Computed values

otherwise hydrogen-covered (110) surface of silicon, reaction AsH2* + H* → AsH* + H2(g) (elimination from an adsorbed fragment; the group's H leaves with the other site's H) at two bonded surface atoms (Si-AsH2 and Si-H), A_cell = 1.25 nm² by rev-vdW-DF2//r²SCAN+rVV10 (remark: not checked against measurements; a spin crossing wasn't calculated; its electronic state is in doubt) -> reaction barrier 1.90 eV, overall Ea (max. rise from any state to a later state, incl. desorption) 2.01 eV
α-cristobalite SiO2(101) surface with a single-silanol density of 4.9 nm⁻², reaction O-SiMe3* + SiCl4 → O-SiCl3* + SiMe3Cl (inhibitor's displacement; following O-H* + SiMe3(NMe2) → O-SiMe3* + HNMe2; the grafted Si is bonded to one O of the surface), in-plane supercell area 1.63 nm² by HSE06-D3(BJ)//r²SCAN+rVV10 (remark: not checked against measurements) -> forward reaction barrier from the adsorbed state 2.93 eV, ΔE‡ measured from the infinitely separated reactants 2.40 eV, backward barrier from the adsorbed products 3.13 eV, effective energy barrier including the desorption step (largest climb from any state to any later state) 2.93 eV
otherwise clean Si(001)-2×1, reaction PH2* → PH* + H* (decomposition of an adsorbed fragment; the group's H moves to a surface Si atom that is two bonds from its site, and its P atom bonds to a surface Si atom that is two bonds from its site) at the two atoms of one dimer (Ge-PH2 and Ge-H), 2.36 nm² cell by HSE06-D3(BJ)//r²SCAN+rVV10 (remark: r2SCAN+rVV10 missed its lab check on barriers; a bare dimer is flat rather than buckled in some state) -> activation energy barrier (Ea) 1.03 eV, Ea,rev 1.33 eV